Q: What does r²SCAN+rVV10 give for the (105) Mg2PdTe2 surface (space group I-42d, No. 122)?
A: The specific surface energy is 0.7 J/m².

Task: estimate the r2SCAN meta-GGA result for the (01-13) HfSeS surface (space group P-3m1, No. 164).
Answer: specific surface energy 0.5 J/m²